DFT results

Within r2SCAN, the (110) facet of AgBSe2 (#122) (4.0 Å film) is found to have an E_surf of 0.16 J/m^2. Within LDA, neutral Li in an interstitial position in CdZn7S6Se2 (#156) (48-atom cell, from the pure elements) (remark: doubtful: it includes the strain energy of another functional's geometry) is found to have a formation enthalpy of 0.33 eV.